First-principles data

Formula, Method, Valence band offset of NaCl with respect to PbClF [eV], Conduction band offset of NaCl with respect to PbClF [eV]
"NaCl(100) on a PbClF(001) substrate, coincidence cell 2", r2SCAN+rVV10 with HSE06 band edges, 0.591, 2.99